DFT results

Calculations on B₆Ge (R-3m, no. 166) with AM05 yield an electronic DOS in a window of about ±0.4 eV centered on the Fermi energy of 0.140 states/eV per atom. With TASK, we obtain for CdMnSn (P4/nmm, no. 129) (remark: not the ground state) an electronic DOS in a window of about ±0.4 eV centered on the Fermi energy of 0.437 states/eV per atom and a highest spin magnetic moment among all atomic sites of 4.170 μB. Calculations on Al₅InAs₆ (P-31m, no. 162) with BEEF-vdW yield an electronic DOS in a window of about ±0.4 eV centered on the Fermi energy of 0.343 states/eV per atom. With GGA-PBEsol, we obtain for NbPtAl₂ (Cmmm, no. 65) an electronic DOS in a window of about ±0.4 eV centered on the Fermi energy of 0.454 states/eV per atom.